DFT results

crystal & space group & theory & result \\
\hline
HfTiZn$_{4}$ & #47 & DFT (r2SCAN) & average Bader volume per Hf atom 15.3 Å^3; average Bader volume per Ti atom 12.2 Å^3; average Bader volume per Zn atom 16.8 Å^3 \\
Ca$_{2}$Ag$_{4}$ZnAl$_{3}$ & #115 & DFT (r2SCAN) & average Bader volume per Ca atom 15.0 Å^3; average Bader volume per Ag atom 28.8 Å^3; average Bader volume per Zn atom 18.2 Å^3; average Bader volume per Al atom 14.4 Å^3 \\
scheelite-type RbTcO$_{4}$ & #88 & DFT (r2SCAN) & average Bader volume per Rb atom 26.1 Å^3; average Bader volume per Tc atom 10.8 Å^3; average Bader volume per O atom 18.6 Å^3 \\
Li3In2 & R-3m & DFT (r2SCAN) & average Bader volume per Li atom 4.1 Å^3; average Bader volume per In atom 41.3 Å^3 \\
Rb$_{5}$Se$_{3}$ & #87 & r2SCAN+rVV10 & average Bader volume per Rb atom 28.8 Å^3; average Bader volume per Se atom 45.5 Å^3 \\
Y$_{5}$MgAg$_{4}$ & #123 & DFT (r2SCAN) & average Bader volume per Y atom 18.4 Å^3; average Bader volume per Mg atom 28.3 Å^3; average Bader volume per Ag atom 31.3 Å^3 \\
CaInTaO5 & C2/c & DFT (r2SCAN) & average Bader volume per Ca atom 13.2 Å^3; average Bader volume per In atom 15.4 Å^3; average Bader volume per Ta atom 9.0 Å^3; average Bader volume per O atom 16.6 Å^3 \\
C14H15BrN2O4 & P21 & r2SCAN+rVV10 & average Bader volume per C atom 8.9 Å^3; average Bader volume per H atom 6.2 Å^3; average Bader volume per O atom 16.2 Å^3; average Bader volume per N atom 16.8 Å^3; average Bader volume per Br atom 37.1 Å^3 \\
NiRh$_{2}$InC & #123 & DFT (r2SCAN) & average Bader volume per Ni atom 11.0 Å^3; average Bader volume per Rh atom 15.3 Å^3; average Bader volume per In atom 15.2 Å^3; average Bader volume per C atom 7.6 Å^3 \\
BiRh$_{3}$O$_{6}$ & #65 & DFT (r2SCAN) & average Bader volume per Bi atom 15.8 Å^3; average Bader volume per Rh atom 13.3 Å^3; average Bader volume per O atom 10.3 Å^3 \\
Ca$_{2}$CoIrO$_{6}$ & #14 & r2SCAN+U & average Bader volume per Ca atom 11.2 Å^3; average Bader volume per Co atom 8.6 Å^3; average Bader volume per Ir atom 10.5 Å^3; average Bader volume per O atom 12.2 Å^3 \\
Cu$_{2}$HfIn & #194 & DFT (r2SCAN) & average Bader volume per Cu atom 15.4 Å^3; average Bader volume per Hf atom 15.0 Å^3; average Bader volume per In atom 19.7 Å^3 \\